Compound, Symmetry, System, Theory, Result
monoclinic LaYTaNbO8, P2, -, SevenNet-l3i5 (machine-learned potential), v_t (polycrystal) 2.954 km s⁻¹; Θ_D (elastic) 414.3 K
tetragonal Ta3Ga2, P4/mbm, "(100) facet, 6.9 Å thick", DFT (PBE), density of states N(E) averaged over approximately E_F ± 0.2 eV 0.781 states/eV per atom